Sr9Sn3O2 (space group P-3m1), Bi substituting for Sn (site 2 of 2), 1 in 6 by vdW-DF2 (remark: doubtful: it includes the strain energy of another functional's geometry) → substitution energy E_sub -0.12 eV
BaAuAl2Ge (space group I4mm, #107), neutral missing germanium atom, cell size N_atoms = 25 by r²SCAN → average outward displacement of the defect's nearest neighbors 0.104 Å, maximum change in position of a host atom 0.296 Å
H6AlO4I (space group C2/c, #15), germanium at the aluminum position, 1/4 substitution by r²SCAN+D3(BJ) → total spin magnetic moment of the cell 1 μB, maximum spin magnetic moment on a single atom 0.258 μB
Ba2ZrTiO6 (space group P4mm), Ta substituting for Zr, 1 in 4 by r²SCAN → a-axis lattice constant 5.764 Å, c-axis length 4.148 Å, average distance from the impurity site to the 6 nearest atoms 2.008 Å, per-atom volume change ΔV/V0 -1.215 %
Ti5Ge3 (space group P6_3/mcm, #193), iridium at the germanium position, 1/12 substitution by HSE → electronic density of states near the Fermi level (within about 0.4 eV) 0.475 states/eV per atom
Pt7Cu (space group Fm-3m), Hf substituting for Cu, 1 in 4 by vdW-DF3-opt2 (remark: doubtful) → electronic density of states near the Fermi level (within about 0.4 eV) 1.085 states/eV per atom
TaMo3Se7Cl (space group Amm2, #38), close dopant pair by MS0 → electronic density of states near the Fermi level (within about 0.4 eV) 0.395 states/eV per atom
RuPdGa2 (space group P4/mmm), (110) surface, 8.6 Å film by mBEEF → work function 4.88 eV
BaPt4Si4 (space group I4/m), La substituting for Ba, 1 in 4 by PET-MAD-S 1.6 (machine-learned potential) → substitution energy E_sub -0.15 eV
Zr4IrPt7Ag4 (space group C2, #5), far configuration by HSEsol (remark: doubtful: it includes the strain energy of another functional's geometry) → energy of the pair relative to the two isolated defects 0.052 eV
Ti7WC6N2 (space group Pm, #6) by r²SCAN+rVV10 → electronic density of states near the Fermi level (within about 0.4 eV) 0.297 states/eV per atom
Hf2Nb2CN3 (space group P4/mmm, #123), neutral missing niobium atom, 32-atom cell, chemical potentials of the pure elements by r²SCAN → E_f 1.60 eV
(100)-oriented BaPd2InAl surface (space group P4/nmm, #129), 4.6 Å slab by r²SCAN+rVV10 → specific surface energy 0.89 J m⁻²
(110)-oriented In3Se4 surface (space group C2/m, #12), 11.4 Å slab by r²SCAN-L (remark: doubtful: it includes the strain energy of another functional's geometry) → specific surface energy 0.22 J m⁻²
ZrPtAl (space group P-62m, #189) by PET-OMAD-S (machine-learned potential) → cell volume per atom 17.4 Å3/atom
(100)-oriented Rb2SiH5F surface (space group I4mm, #107), 11.4 Å slab by revTPSS → conduction band minimum below the vacuum level 1.28 eV
Zr2IrPtSi2 (space group Pmn2_1, #31), neutral platinum antisite on the silicon site (next to 3 Ir, 1 Pt and 5 Zr), 24-atom cell, chemical potentials of the pure elements by HSE (remark: doubtful: it includes the strain energy of another functional's geometry) → E_f 1.73 eV
(11-20)-oriented CdGaSbTe surface (space group R3m, #160), 6.6 Å slab by TASK → conduction band minimum below the vacuum level 3.92 eV
In3Ga3STe5 (space group Cm), sheet, 1 layer by r²SCAN+D4 (remark: doubtful) → conduction band minimum below the vacuum level 3.88 eV
Fe2Al3 (space group I4/mmm, #139) by r²SCAN → cell volume per atom 12.1 Å3/atom
HfTe (space group P4/nmm, #129), two-dimensional crystal, layer count 1 by rVV10 → cleavage energy 0.58 J m⁻²
MgAg2GeSe4 (space group I-4, #82) by r²SCAN (remark: without LO-TO splitting) → maximum zone-center phonon frequency (no LO-TO splitting) 279 cm-1
Sc3Ir2Co (space group P-3m1, #164), neutral missing iridium atom (site 1 of 3), 36-atom cell, chemical potentials of the pure elements by vdW-DF2 (remark: doubtful: it includes the strain energy of another functional's geometry) → E_f 2.59 eV
La2Cu3Ga4Al (space group P-4m2, #115), neutral lanthanum antisite on the gallium site (site 1 of 3), cell size N_atoms = 30 by r²SCAN → electronic density of states near the Fermi level (within about 0.4 eV) 0.423 states/eV per atom